DFT results

Interstitial H (charge 0; as H on metal; nearest metals Zn at 1.8 Å, Zn at 1.8 Å, Zn at 2.5 Å, Zn at 2.6 Å and Ga at 2.8 Å) in low-density amorphous InGaZnO4 (5.53 g/cm³) was studied in HSE06 on r2SCAN geometries (remark: not checked against measurements; a learned potential made the glass; the structure isn't a minimum in HSE06; this form is never the stable one in HSE06), where its standard deviation of the whole ESR pattern from In, Ga and H hyperfine splittings equals 15.9 mT, its standard deviation of the whole ESR pattern from In, Ga and H hyperfine splittings (without the nucleus that adds most) equals 2.0 mT and its participation ratio of the spin (as a share of a cell of about 170 atoms) equals 0.042.